- potassium cobalt oxide KCoO2 (space group Pna21): DFT-r2SCAN formation energy -1.45 eV/atom
- barium titanium germanide Ba2TiGe2 (space group Ibam): DFT-r2SCAN formation energy -0.64 eV/atom
- calcium thorium manganese silicide Ca2ThMn4Si4 (space group I4/mmm): DFT-r2SCAN formation energy -0.56 eV/atom
- AcSiO2N (space group Cmc21): DFT-HSE06 formation energy -2.62 eV/atom
- Li3Mn(CN2)N (space group P4/nmm): r²SCAN+rVV10 formation energy -0.69 eV/atom
- W2RhIr2B5 (space group Imm2): DFT-r2SCAN formation energy -0.38 eV/atom
- hexagonal antiperovskite Ba3SbN: DFT-r2SCAN formation energy -1.09 eV/atom
- LaVO3 (space group I4/mcm): r²SCAN+U formation energy -3.26 eV/atom
- manganite (MnO(OH)): DFT-r2SCAN formation energy -1.71 eV/atom; vs experiment: formation enthalpy = -577 kJ/mol, or -1.5 eV/atom (monoclinic, 298 K)
- Zr-Co-Ni compound ZrCoNi4 (space group F-43m): DFT-r2SCAN formation energy -0.28 eV/atom
- strontium samarium selenide SrSm2Se4 (space group I-42d): r²SCAN+rVV10 formation energy -2.27 eV/atom
- chromium tin tantalum oxide CrSn2TaO6 (space group R3): r²SCAN+rVV10 formation energy -2.27 eV/atom
- rubidium indium chromium fluoride RbInCrF4 (space group Cm): r²SCAN+U formation energy -2.46 eV/atom
- RbCrF4 (space group P4/mbm): r²SCAN+U+rVV10 formation energy -3.11 eV/atom
- Sc-Ru compound Sc5Ru3 (space group P63/mcm): DFT-r2SCAN formation energy -0.45 eV/atom
- lithium copper vanadium sulfide Li2CuVS4 (space group I-4): r²SCAN+rVV10 formation energy -1.03 eV/atom